Compound	Space group	Case	Theory	Lowest optical phonon at the zone centre (negative if imaginary) [cm⁻¹]
ordered Al0.75In0.25P	P-43m	biaxially strained by +0.5% in the (001) plane	PBE+D3	97.50
Cs2AgInCl6 double perovskite	Fm-3m	+1% uniaxial strain along [111]	DFT (PBEsol)	33.57
As4Ge3	P31c	-	DFT (PBEsol)	39.00
β-tin Ge	I41/amd	-	PET-OMAD-S (machine-learned potential)	75.83
CN2NbTa2	Pm	-	MACE-MPA-0 (machine-learned potential)	81.55
CuCoAl	Pmmm	-	DFT (PBEsol)	117.5
I2Te2Zr	-	atomically thin sheet, cell parameters taken from ThTe2I2	PET-OMat-S (machine-learned potential)	28.46
CFLa2	R-3m	-	SevenNet-l3i5 (machine-learned potential)	-39.01